Task: estimate the r²SCAN result for Sc2GeTe4 [C2/m].
Answer: orientationally averaged static dielectric constant ε(0) 46.6, mean polar optical phonon energy 21 meV and average phonon energy ⟨ħω⟩ 15 meV

Task: estimate the r²SCAN result for orthorhombic CdP2.
Answer: orientationally averaged static dielectric constant ε(0) 10.7, mean polar optical phonon energy 24 meV and average phonon energy ⟨ħω⟩ 29 meV

Q: What does r²SCAN give for MgAl2GeN4 [I-42m]?
A: The orientationally averaged static dielectric constant ε(0) is 8.2, the mean polar optical phonon energy is 104 meV and the average phonon energy ⟨ħω⟩ is 61 meV.

Q: What does r²SCAN give for stannite Cu2BeSnS4?
A: The orientationally averaged static dielectric constant ε(0) is 11.4, the mean polar optical phonon energy is 41 meV and the average phonon energy ⟨ħω⟩ is 30 meV.

Q: What does r²SCAN give for Cu2CdGeTeS3 [Cm]?
A: The orientationally averaged static dielectric constant ε(0) is 12.5, the mean polar optical phonon energy is 28 meV and the average phonon energy ⟨ħω⟩ is 22 meV.

When Ba3MgNb2O9 (P-3m1) is measured, the static permittivity is 32 (perovskite, ceramic, at about 10 GHz).
Task: estimate the r²SCAN result for Ba3MgNb2O9 [P-3m1].
Answer: orientationally averaged static dielectric constant ε(0) 38.5, mean polar optical phonon energy 71 meV and average phonon energy ⟨ħω⟩ 39 meV

Q: What does r²SCAN give for ordered Mg0.5Zn0.5O [Pmc2_1]?
A: The orientationally averaged static dielectric constant ε(0) is 6.9, the mean polar optical phonon energy is 77 meV and the average phonon energy ⟨ħω⟩ is 45 meV.

Q: What does r²SCAN give for ordered Ga0.125Al0.875N [Cm]?
A: The orientationally averaged static dielectric constant ε(0) is 8.3, the mean polar optical phonon energy is 110 meV and the average phonon energy ⟨ħω⟩ is 64 meV.

Q: What does r²SCAN give for CuMg2InS4 [I-42m]?
A: The orientationally averaged static dielectric constant ε(0) is 8.0, the mean polar optical phonon energy is 43 meV and the average phonon energy ⟨ħω⟩ is 27 meV.

Q: What does r²SCAN give for In7AlP8 [F-43m]?
A: The orientationally averaged static dielectric constant ε(0) is 12.0, the mean polar optical phonon energy is 43 meV and the average phonon energy ⟨ħω⟩ is 27 meV.

Task: estimate the r²SCAN result for MgCdSn2As4 [I-4].
Answer: orientationally averaged static dielectric constant ε(0) 13.9, mean polar optical phonon energy 28 meV and average phonon energy ⟨ħω⟩ 20 meV

Task: estimate the r²SCAN result for ordered Mg0.75Hg0.25S [Pmn2_1].
Answer: orientationally averaged static dielectric constant ε(0) 8.3, mean polar optical phonon energy 36 meV and average phonon energy ⟨ħω⟩ 28 meV

Task: estimate the r²SCAN result for BaCuScTe3 [Cmcm].
Answer: orientationally averaged static dielectric constant ε(0) 18.9, mean polar optical phonon energy 22 meV and average phonon energy ⟨ħω⟩ 14 meV

Task: estimate the r²SCAN result for chalcopyrite AgAlS2.
Answer: orientationally averaged static dielectric constant ε(0) 7.6, mean polar optical phonon energy 44 meV and average phonon energy ⟨ħω⟩ 28 meV

Task: estimate the r²SCAN result for Cu2CdSiSe4 [Pmn21].
Answer: orientationally averaged static dielectric constant ε(0) 10.6, mean polar optical phonon energy 24 meV and average phonon energy ⟨ħω⟩ 20 meV

Q: What does r²SCAN give for In6WO12 [R-3]?
A: The orientationally averaged static dielectric constant ε(0) is 30.7, the mean polar optical phonon energy is 61 meV and the average phonon energy ⟨ħω⟩ is 42 meV.

Q: What does r²SCAN give for Cu3PSe4 [Pmn21]?
A: The orientationally averaged static dielectric constant ε(0) is 13.8, the mean polar optical phonon energy is 26 meV and the average phonon energy ⟨ħω⟩ is 20 meV.

In experiments on Ga2S3 (γ, F-43m), the static permittivity is 7.5 (298 K, infrared reflectivity).
Q: What does r²SCAN give for monoclinic Ga2S3?
A: The orientationally averaged static dielectric constant ε(0) is 9.3, the mean polar optical phonon energy is 33 meV and the average phonon energy ⟨ħω⟩ is 28 meV.

Experiment gives AlNbO4 (C2/m) a static permittivity of 12 (ceramic, at microwave frequency).
Q: What does r²SCAN give for monoclinic AlNbO4?
A: The orientationally averaged static dielectric constant ε(0) is 12.2, the mean polar optical phonon energy is 93 meV and the average phonon energy ⟨ħω⟩ is 54 meV.

Q: What does r²SCAN give for arsenopyrite-type FeAsTe?
A: The orientationally averaged static dielectric constant ε(0) is 30.7, the mean polar optical phonon energy is 39 meV and the average phonon energy ⟨ħω⟩ is 25 meV.

When Ba2InTaO6 (Fm-3m) is measured, the static permittivity is 37.2 (ceramic, microwave frequency).
Task: estimate the r²SCAN result for double perovskite Ba2InTaO6.
Answer: orientationally averaged static dielectric constant ε(0) 25.3, mean polar optical phonon energy 63 meV and average phonon energy ⟨ħω⟩ 36 meV

Q: What does r²SCAN give for Mg2CdSeS2 [Cmc2_1]?
A: The orientationally averaged static dielectric constant ε(0) is 7.3, the mean polar optical phonon energy is 40 meV and the average phonon energy ⟨ħω⟩ is 26 meV.

Q: What does r²SCAN give for arsenopyrite-type RhP2 [P2_1/c]?
A: The orientationally averaged static dielectric constant ε(0) is 25.1, the mean polar optical phonon energy is 45 meV and the average phonon energy ⟨ħω⟩ is 38 meV.

Task: estimate the r²SCAN result for LaRhO3 [Pnma].
Answer: orientationally averaged static dielectric constant ε(0) 21.0, mean polar optical phonon energy 43 meV and average phonon energy ⟨ħω⟩ 39 meV